DFT results

| Compound | System | Method | Remark | Isotropic C1̄3 hyperfine coupling of the atom with the largest spin density, charge state 0 [MHz] |
|---|---|---|---|---|
| C dangling bond back-bonded to three Si atoms near the SiO₂/4H-SiC(11̄00) interface | d = 0.4 Å into 4H-SiC from interface 1 | HSE06 | one site in one model; this method missed its lab check | 98.8 |